MgLa3N in Pm-3m; r2SCAN+rVV10; field gradient Vzz (La) -28.5 ×10²¹ V/m²; field gradient's asymmetry (La) 0.00; quadrupole coupling size (La) 142 MHz; highest NQR line (La) 30.4 MHz; field gradient Vzz (Mg) 0.00 ×10²¹ V/m²; field gradient Vzz (N) 0.00 ×10²¹ V/m²
In2HfF6 in P-3m1; DFT-r2SCAN; field gradient Vzz (In) -9.38 ×10²¹ V/m²; field gradient's asymmetry (In) 0.00; quadrupole coupling size (In) 175 MHz; highest NQR line (In) 29.2 MHz; field gradient Vzz (Hf) -2.89 ×10²¹ V/m²; field gradient's asymmetry (Hf) 0.00
Cu2GeTeSe2 in Imm2; DFT-r2SCAN; field gradient Vzz (Cu) 2.85 ×10²¹ V/m²; field gradient's asymmetry (Cu) 0.26; quadrupole coupling size (Cu) 15.1 MHz; highest NQR line (Cu) 7.65 MHz; field gradient Vzz (Ge) -4.29 ×10²¹ V/m²; field gradient's asymmetry (Ge) 0.61
LaMo3B4O12 in R32; r2SCAN+U; field gradient Vzz (La) -6.02 ×10²¹ V/m²; field gradient's asymmetry (La) 0.00; quadrupole coupling size (La) 30.0 MHz; highest NQR line (La) 6.43 MHz; field gradient Vzz (Mo) -1.96 ×10²¹ V/m²; field gradient's asymmetry (Mo) 0.44
Al7Zn2Y3 in R-3m; DFT-r2SCAN; field gradient Vzz (Zn) -2.41 ×10²¹ V/m²; field gradient's asymmetry (Zn) 0.00; quadrupole coupling size (Zn) 7.12 MHz; highest NQR line (Zn) 2.13 MHz
InRbP2Se6 in P-1; r2SCAN+rVV10; field gradient Vzz (Rb) 3.23 ×10²¹ V/m²; field gradient's asymmetry (Rb) 0.65; quadrupole coupling size (Rb) 10.4 MHz; highest NQR line (Rb) 5.57 MHz; field gradient Vzz (In) 2.37 ×10²¹ V/m²; field gradient's asymmetry (In) 0.71
LaRu3Si2 in P6/mmm; DFT-r2SCAN; field gradient Vzz (La) 29.4 ×10²¹ V/m²; field gradient's asymmetry (La) 0.00; quadrupole coupling size (La) 147 MHz; highest NQR line (La) 31.4 MHz; field gradient Vzz (Ru) 7.49 ×10²¹ V/m²; field gradient's asymmetry (Ru) 0.82
InYPbBr6 in P-31c; r2SCAN+rVV10; field gradient Vzz (Pb) 3.31 ×10²¹ V/m²; field gradient's asymmetry (Pb) 0.00; field gradient Vzz (Y) -0.137 ×10²¹ V/m²; field gradient's asymmetry (Y) 0.00; field gradient Vzz (In) 0.74 ×10²¹ V/m²; field gradient's asymmetry (In) 0.00
ordered CuGa0.5Al0.5Se2 in I-42m; DFT-r2SCAN; field gradient Vzz (Cu) -1.55 ×10²¹ V/m²; field gradient's asymmetry (Cu) 0.00; quadrupole coupling size (Cu) 8.23 MHz; highest NQR line (Cu) 4.11 MHz; field gradient Vzz (Ga) 1.16 ×10²¹ V/m²; field gradient's asymmetry (Ga) 0.00
Ti4Ge2CN in P-3m1; DFT-r2SCAN; field gradient Vzz (N) 0.03 ×10²¹ V/m²
Sc4Ge2Sb in I-42d; DFT-r2SCAN; field gradient Vzz (Sc) 0.62 ×10²¹ V/m²; field gradient's asymmetry (Sc) 0.30; quadrupole coupling size (Sc) 3.29 MHz; highest NQR line (Sc) 0.699 MHz; field gradient Vzz (Ge) 5.61 ×10²¹ V/m²; field gradient's asymmetry (Ge) 0.99
SnY4GeC in Cmcm; DFT-r2SCAN; field gradient Vzz (C) 1.21 ×10²¹ V/m²; field gradient's asymmetry (C) 0.01
HfTa3C2 in P-3m1; DFT-r2SCAN; field gradient Vzz (Hf) -6.59 ×10²¹ V/m²; field gradient's asymmetry (Hf) 0.00; quadrupole coupling size (Hf) 537 MHz; highest NQR line (Hf) 115 MHz; field gradient Vzz (Ta) -5.94 ×10²¹ V/m²; field gradient's asymmetry (Ta) 0.03
CaAl4S7 in Pmn21; DFT-r2SCAN; field gradient Vzz (Ca) -0.43 ×10²¹ V/m²; field gradient's asymmetry (Ca) 0.65; quadrupole coupling size (Ca) 0.420 MHz; highest NQR line (Ca) 0.086 MHz
Zn3Hf2Sc in P4/mmm; DFT-r2SCAN; field gradient Vzz (Sc) -1.34 ×10²¹ V/m²; field gradient's asymmetry (Sc) 0.00; quadrupole coupling size (Sc) 7.10 MHz; highest NQR line (Sc) 1.52 MHz; field gradient Vzz (Hf) 3.06 ×10²¹ V/m²; field gradient's asymmetry (Hf) 0.00
Li4O3H3Br in P21/m; DFT-r2SCAN; field gradient Vzz (Br) 2.97 ×10²¹ V/m²; field gradient's asymmetry (Br) 0.18; quadrupole coupling size (Br) 22.2 MHz; highest NQR line (Br) 11.1 MHz
WTiMgBa3O9 in P63mc; DFT-r2SCAN; field gradient Vzz (Mg) 0.20 ×10²¹ V/m²; field gradient's asymmetry (Mg) 0.00; quadrupole coupling size (Mg) 0.979 MHz; highest NQR line (Mg) 0.294 MHz; field gradient Vzz (Ti) 2.59 ×10²¹ V/m²; field gradient's asymmetry (Ti) 0.00
CrPrB4 in Pbam; DFT-r2SCAN; field gradient Vzz (Cr) 2.65 ×10²¹ V/m²; field gradient's asymmetry (Cr) 0.34; quadrupole coupling size (Cr) 9.61 MHz; highest NQR line (Cr) 4.90 MHz
Ga2Ir2ScLa in P-3m1; DFT-r2SCAN; field gradient Vzz (La) -12.6 ×10²¹ V/m²; field gradient's asymmetry (La) 0.00; quadrupole coupling size (La) 62.5 MHz; highest NQR line (La) 13.4 MHz; field gradient Vzz (Sc) 0.19 ×10²¹ V/m²; field gradient's asymmetry (Sc) 0.00
YBaK2F8 in I-4m2; DFT-r2SCAN; field gradient Vzz (F) 4.78 ×10²¹ V/m²; field gradient's asymmetry (F) 0.69
Ir2FeAl in P4/mmm; DFT-r2SCAN; field gradient Vzz (Fe) -0.69 ×10²¹ V/m²; field gradient's asymmetry (Fe) 0.00; field gradient Vzz (Al) -0.44 ×10²¹ V/m²; field gradient's asymmetry (Al) 0.00; quadrupole coupling size (Al) 1.57 MHz; highest NQR line (Al) 0.471 MHz
TaTi3Sc2N6 in C2/m; DFT-r2SCAN; field gradient Vzz (Sc) -0.34 ×10²¹ V/m²; field gradient's asymmetry (Sc) 0.63; quadrupole coupling size (Sc) 1.82 MHz; highest NQR line (Sc) 0.374 MHz; field gradient Vzz (Ta) 3.18 ×10²¹ V/m²; field gradient's asymmetry (Ta) 0.38
Cs2CeB2O6 in R-3m; DFT-r2SCAN; field gradient Vzz (B) 2.62 ×10²¹ V/m²; field gradient's asymmetry (B) 0.00; quadrupole coupling size (B) 2.57 MHz; highest NQR line (B) 1.29 MHz; field gradient Vzz (O) -5.86 ×10²¹ V/m²; field gradient's asymmetry (O) 0.70
Fr3N4H12F3 in I-43d; DFT-r2SCAN; field gradient Vzz (H) 3.21 ×10²¹ V/m²; field gradient's asymmetry (H) 0.13; quadrupole coupling size (H) 0.222 MHz; highest NQR line (H) 0.174 MHz; field gradient Vzz (F) 0.69 ×10²¹ V/m²; field gradient's asymmetry (F) 0.00
ordered TiGe0.5Si1.5 in Pmmn; DFT-r2SCAN; field gradient Vzz (Ge) 12.1 ×10²¹ V/m²; field gradient's asymmetry (Ge) 0.27; quadrupole coupling size (Ge) 57.2 MHz; highest NQR line (Ge) 9.47 MHz
Bi4Au3Y3 in I-43d; r2SCAN+rVV10; field gradient Vzz (Y) 2.28 ×10²¹ V/m²; field gradient's asymmetry (Y) 0.00; field gradient Vzz (Bi) -42.7 ×10²¹ V/m²; field gradient's asymmetry (Bi) 0.00; quadrupole coupling size (Bi) 436 MHz; highest NQR line (Bi) 72.7 MHz
Fe4Zr4Si7 in I4/mmm; DFT-r2SCAN; field gradient Vzz (Fe) 2.72 ×10²¹ V/m²; field gradient's asymmetry (Fe) 0.93
Sn2In3RuCa3 in P-62m; DFT-r2SCAN; field gradient Vzz (Sn) -9.85 ×10²¹ V/m²; field gradient's asymmetry (Sn) 0.01
AgBaSe2 in P4/mmm; r2SCAN+rVV10; field gradient Vzz (Se) 36.6 ×10²¹ V/m²; field gradient's asymmetry (Se) 0.03
GdPoCl in P4/nmm; r2SCAN+rVV10; field gradient Vzz (Cl) 4.57 ×10²¹ V/m²; field gradient's asymmetry (Cl) 0.00; quadrupole coupling size (Cl) 9.02 MHz; highest NQR line (Cl) 4.51 MHz
CoMnN2 in I-42d; DFT-r2SCAN; field gradient Vzz (Co) 0.96 ×10²¹ V/m²; field gradient's asymmetry (Co) 0.00; quadrupole coupling size (Co) 9.76 MHz; highest NQR line (Co) 2.09 MHz; field gradient Vzz (Mn) -1.39 ×10²¹ V/m²; field gradient's asymmetry (Mn) 0.00
YSc2Ni4Si4 in Immm; DFT-r2SCAN; field gradient Vzz (Y) 2.00 ×10²¹ V/m²; field gradient's asymmetry (Y) 0.20; field gradient Vzz (Sc) -1.34 ×10²¹ V/m²; field gradient's asymmetry (Sc) 0.87; quadrupole coupling size (Sc) 7.13 MHz; highest NQR line (Sc) 1.40 MHz